Computed values

We ran r2SCAN+rVV10 on GaCl3 adsorbed on the clean β-Ga2O3(010) surface (adsorbed as the whole molecule, 0.73 per square nanometre) (remark: the surface is metastable, as it has a lower form; at best metastable, as a reacted form is lower in r2SCAN+rVV10) and found that its shortest bond from adsorbate Cl to surface Ga is 2.46 Å, its shortest bond from adsorbate Ga to surface O is 1.83 Å and its largest Δd(Ga-Cl) on adsorption is 0.151 Å.

We ran r2SCAN+rVV10 on Cl2/GaN(10-10), clean surface (adsorbed as the whole molecule, 1.01 per square nanometre) (remark: at best metastable, as a reacted form is lower in r2SCAN+rVV10) and found that its shortest bond from adsorbate Cl to surface Ga is 2.34 Å and its largest Cl-Cl bond length change upon adsorption is 0.218 Å.